crystal  symmetry  system  functional  remark  E_form [eV atom⁻¹]  experimental value
δ-SnAu  P6_3/mmc, no. 194  -  PBE  -  -0.18  formation enthalpy = -30.1 kJ/mol (NiAs type, 298 K)
ordered GaAs0.25P0.75  P-43m, no. 215  -  PET-MAD-S 1.6 (machine-learned potential)  -  -0.49  -
ordered Sn0.5Ge0.5  F-43m, no. 216  -  r2SCAN  -  0.03  -
Ga6P5N  P31m, no. 157  -  WC  doubtful: it includes the strain energy of another functional's geometry  -0.38  -
MgCd2Zn2HgO6  Cm  -  PBEsol  -  -1.28  -
scandium aluminum gallium nitride Sc3AlGa2N6  C2/m, no. 12  -  MACE-MPA-0 (machine-learned potential)  -  -1.10  -
Ba2TiZrO6  P4/mmm  -  MACE-MPA-0 (machine-learned potential)  -  -3.29  -
indium telluride In2Te3  Imm2, no. 44  -  r2SCAN+SOC  doubtful: it includes the strain energy of another functional's geometry  -0.44  In2Te3 (F-43m): formation enthalpy = -47 kcal/mol (298 K)
ordered W0.5Mo0.5S2  C2/m, no. 12  nanosheet, 1-layer  SevenNet-l3i5+D3(BJ) (machine-learned potential)  -  -0.90  -
AsSbSeTe2  R3m, no. 160  -  PBE+D3(BJ)  -  -0.12  -
MoSTe  Cm, no. 8  nanosheet, 1-layer  PET-MAD-S 1.6+D3(BJ) (machine-learned potential)  -  -0.57  -
zirconium tin sulfide ZrSnS4  P2/m, no. 10  nanosheet, 1-layer  rev-vdW-DF2  -  -0.95  -
ordered Hf0.75Zr0.25Se2  -  nanosheet  rev-vdW-DF2  -  -1.31  -
Cr2FeCoO6  R3  -  PBEsol  -  -1.52  -
Bi2Na2SeS3  Imm2, no. 44  -  SevenNet-l3i5 (machine-learned potential)  -  -0.72  -
In4Al2B2Sb7As  Amm2  -  PBEsol  -  0.11  -